Calculated properties

When a neutral Fe-on-Cr antisite in Cr2FeGaN (P4/mmm) (30-atom cell) is calculated with PBEsol+DMFT, the largest paramagnetic-state d-shell local moment at long times is 2.321 Bohr magnetons and the highest instantaneous on-site magnetic moment of the d electrons is 2.955 Bohr magnetons. We ran PBEsol+DMFT on MnBiSe2Br (Pnma) (remark: not the ground state) and found that its largest paramagnetic-state d-shell local moment at long times is 4.841 Bohr magnetons and its highest instantaneous on-site magnetic moment of the d electrons is 4.857 Bohr magnetons. We ran PBEsol+DMFT on Bi substituting for Te (site 3 of 8) in W2MoVTe8 (P3m1) (1 in 24) and found that its largest paramagnetic-state d-shell local moment at long times is 1.104 Bohr magnetons and its highest instantaneous on-site magnetic moment of the d electrons is 2.174 Bohr magnetons. When HfMnIrRh (110) (F-43m) (film thickness 8.9 Å) is calculated with PBEsol+DMFT, the largest paramagnetic-state d-shell local moment at long times is 4.038 Bohr magnetons and the highest instantaneous on-site magnetic moment of the d electrons is 4.126 Bohr magnetons. When ZrNbNiP (P21/m) is calculated with PBEsol+DMFT, the largest paramagnetic-state d-shell local moment at long times is 0.137 Bohr magnetons, the highest instantaneous on-site magnetic moment of the d electrons is 1.743 Bohr magnetons and the quasiparticle mass enhancement is 1.142. When a neutral Fe monovacancy in FePd6Al (P4/mmm) (32-atom simulation cell) is calculated with PBEsol+DMFT, the largest paramagnetic-state d-shell local moment at long times is 2.964 Bohr magnetons and the highest instantaneous on-site magnetic moment of the d electrons is 3.075 Bohr magnetons. We ran PBEsol+DMFT on Si-site Nb in β-lutetium disilicate (1/6 substitution) and found that its largest paramagnetic-state d-shell local moment at long times is 0.898 Bohr magnetons and its highest instantaneous on-site magnetic moment of the d electrons is 1.515 Bohr magnetons. We ran PBEsol+DMFT on a neutral Mn monovacancy (8-fold site) in Mn3Al4 (I4/mmm) (35-atom simulation cell) and found that its largest paramagnetic-state d-shell local moment at long times is 1.070 Bohr magnetons and its highest instantaneous on-site magnetic moment of the d electrons is 2.112 Bohr magnetons. When a neutral Pd monovacancy (site 1 of 4) in TaPd9Zn2 (P4/mmm) (48-atom simulation cell) is calculated with PBEsol+DMFT, the largest paramagnetic-state d-shell local moment at long times is 0.036 Bohr magnetons and the highest instantaneous on-site magnetic moment of the d electrons is 0.750 Bohr magnetons. We ran PBEsol+DMFT on Sb-site Mn in famatinite Cu3SbS4 (I-42m) (1/4 substitution) and found that its largest paramagnetic-state d-shell local moment at long times is 3.942 Bohr magnetons and its highest instantaneous on-site magnetic moment of the d electrons is 4.076 Bohr magnetons. We ran PBEsol+DMFT on YMnVSi2 (I-4m2) and found that its largest paramagnetic-state d-shell local moment at long times is 1.216 Bohr magnetons, its highest instantaneous on-site magnetic moment of the d electrons is 2.296 Bohr magnetons and its quasiparticle mass enhancement is 2.332. When LaY2Ni9 (R-3m) is calculated with PBEsol+DMFT, the largest paramagnetic-state d-shell local moment at long times is 0.155 Bohr magnetons, the highest instantaneous on-site magnetic moment of the d electrons is 1.021 Bohr magnetons and the quasiparticle mass enhancement is 1.591.